[DD-RSH-CAM with spin-orbit coupling] LuLaSi2Se6 (#146): calculated DD-RSH-CAM direct–fundamental gap difference E_g,dir − E_g = 0.00 eV
[r²SCAN] Fe-Co-Ni-Pt compound FeCo2NiPt2 (#65): elastic shear modulus = 93 GPa, Young modulus = 243 GPa
[r²SCAN] LuCaLi3SiN4 (#11): calculated energy band gap = 2.50 eV
[r²SCAN] Hf-Fe-Sn compound HfFe6Sn6 (#191): volume = 17.0 Å³/atom
[r²SCAN] Hf3GaPb2B3 (hafnium gallium lead boride) (#150), (0001)-oriented surface (remark: on (0001), O next to Ga, H to Pb): energy barrier for dissociating gaseous H2O on the surface (r²SCAN) = 0.50 eV, r2SCAN activation energy for dissociation of adsorbed H2O = 0.97 eV, r2SCAN transition-state energy for H2O dissociation = 0.5 eV, energy of dissociatively adsorbed H2O with adjacent fragments, using the r²SCAN functional = 0.05 eV
[r²SCAN] ScVO3 (scandium vanadium oxide) (#73) (remark: the magnetic order is undecided): largest site-resolved magnetic moment = 1.55 μ_B, saturation magnetization = 0.42 T, energetic preference for ferromagnetism over the lowest-lying alternative ordering = -2 meV per magnetic atom
[r²SCAN] MnCo6Ni6B (manganese cobalt nickel boride) (#148): magnetic moment = 1.25 μB/atom
[r2SCAN+U] CoFe7Mo12O48 (cobalt iron molybdenum oxide) (#1): ρ = 3.60 g/cc, E_hull (compound itself excluded from the hull) = 7 meV/atom
[r²SCAN] Zr-Ir-Ga compound ZrIrGa2 (#63), (111)-oriented surface: workfunction = 4.04 eV
[r²SCAN] CsRh10Al8Te2 (cesium rhodium aluminum telluride) (#38): E_f = -1.02 eV atom⁻¹
[r²SCAN] Co12Zn3InN3 (cobalt zinc indium nitride) (#160): E_f = 0.03 eV atom⁻¹
[r²SCAN] V2CdC (vanadium cadmium carbide) (#164): volume = 13.1 Å³/atom